First-principles data

La8Ge5Te [I-4]
functional: DFT-r2SCAN
remark: the magnetic order is undecided
net magnetization: 0.1 μB per atom

cubic lanthanum indium carbide La$_{6}$In$_{2}$C [No. 225]
functional: DFT-r2SCAN
remark: the magnetic order is undecided
net magnetization: 0.1 μB per atom